Computed values

rev-vdW-DF2//r2SCAN+rVV10 predicts that the reaction O-AlCl2* + NH3 → O-AlCl(NH2)* + HCl (co-reactant's ligand exchange; following O-H* + AlCl3 → O-AlCl2* + HCl; the grafted Al is bonded to one O and one OH of the surface) on OH-terminated α-cristobalite SiO2(101), 4.9 single SiOH/nm² (surface cell area 1.63 nm²) (remark: not checked against measurements) has an E_ads of the unreacted molecule (negative = bound) of -0.86 eV and a reaction energy after desorption of the gaseous product, relative to the separated reactants of 0.67 eV. RPBE//r2SCAN+rVV10 predicts that the etch step (*Si)(*SiH)2SiF + H2O(g) → (*SiH)2SiF(OH) + *SiH (H2O breaking the Si-Si back bond) on H-terminated Si(110) (one H per surface Si atom) (1.25 nm² supercell) (remark: not checked against measurements) has an adsorption energy ΔE_ads of the unreacted species (more negative = more strongly bound) of 0.00 eV and a ΔE (separated reactants → product) of -0.17 eV. HSE06-D3(BJ)//r2SCAN+rVV10 gives the etch step (*N)2(*NH)Si(CF3) + HCl(g) → (*N)2(*NH)SiCl + CHF3(g) (HCl replacing CF3) on β-Si3N4(0001) with NH2 and NH coverages of 6.0 and 6.0 nm⁻² (1.50 nm² supercell) (remark: not checked against measurements) an adsorption energy ΔE_ads of the unreacted species (more negative = more strongly bound) of -0.22 eV, a relative energy of the separated products (separated reactants = 0) of -1.35 eV, a ΔE (separated reactants → adsorbed products) of -1.68 eV and a desorption energy of the gas-phase product of 0.32 eV. r2SCAN+rVV10 predicts that the etch step *Hf + *OH + HBr(g) → *Hf-Br + H2O(g) (HBr turning OH into H2O; once the site has reacted with 1 HBr) on bare amorphous HfO2 (1.19 nm² cell) (remark: not checked against measurements; one patch of a glass that a learned potential made) has an adsorption energy E_ads prior to reaction, with negative values for exothermic adsorption of -0.71 eV, a ΔE_r from isolated reactants to desorbed products of 0.88 eV, an overall reaction energy at the most favorable site found, separated reactants to separated products of 0.38 eV and a ΔE_rxn (separated reactants → adsorbed products, before desorption) of 0.01 eV. ωB97M-V//r2SCAN+rVV10 gives the etch step (*Si)2(*SiCl)GeCl + HCl(g) → (*Si)2GeCl2 + *SiHCl (HCl breaking the Ge-Si dimer bond) on Si0.5Ge0.5(100)-(2×1), with one Cl on each dimer atom (initial first coordination shell of one Ge: Cl at 2.16 Å and Si at 2.40, 2.41, 2.46 Å, in-plane cell area 1.22 nm²) (remark: not checked against measurements; one random arrangement of the alloy) an adsorption energy E_ads prior to reaction, with negative values for exothermic adsorption of -0.16 eV and a ΔE_rxn (separated reactants → product) of 0.09 eV. rev-vdW-DF2//r2SCAN+rVV10 predicts that the etch step (*Ge)3GeF + H2O(g) → (*Ge)2GeF(OH) + *GeH (H2O breaking the Ge-Ge back bond) on Ge(111), with one H on each top Ge atom (1.25 nm² cell) (remark: not checked against measurements) has an adsorption energy ΔE_ads of the unreacted species (more negative = more strongly bound) of -0.28 eV and a ΔE (separated reactants → product) of 0.60 eV. ωB97M-V//r2SCAN+rVV10 predicts that the reaction O-H* + SiH2Cl2 → O-SiH2Cl* + HCl (first ligand exchange) on OH-terminated α-Al2O3(0001) with a bridging-OH coverage of 15.3 per nm² (surface cell area 1.37 nm²) (remark: not checked against measurements) has an E_ads of the unreacted molecule (negative = bound) of -0.55 eV, a reaction energy after desorption of the gaseous product, relative to the separated reactants of 0.06 eV, a reaction energy from separated reactants to separated products, best site found of -0.48 eV, a ΔE_rxn from the separated reactants to the adsorbed products, prior to desorption of -0.26 eV and a desorption energy of the gaseous product of 0.32 eV. HSE06-D3(BJ)//r2SCAN+rVV10 gives the reaction SiCl3CH3(g) → SiCl2CH3* + Cl* (dissociative adsorption; SiCl2CH3 goes to the C atom and Cl to the Si atom) at an atom of a step's edge and a top atom bonded to it (bare C and bare Si) on otherwise H-covered 4H-SiC(0001) with bilayer steps (2.62 nm² cell) (remark: not checked against measurements) an E_ads of the unreacted molecule (negative = bound) of -0.91 eV and a reaction energy ΔE, separated reactants → product of -2.32 eV. r2SCAN+rVV10 gives the etch step *In + *OH + HCl(g) → *In-Cl + H2O(g) (HCl turning OH into H2O, with its Cl going to In; once the site has reacted with 1 HCl) on bare a-InGaZnO4 (surface unit cell of 1.16 nm²) (remark: not checked against measurements; one patch of a glass that a learned potential made; the reference surface relaxed to a lower form) an adsorption energy E_ads prior to reaction, with negative values for exothermic adsorption of -0.69 eV.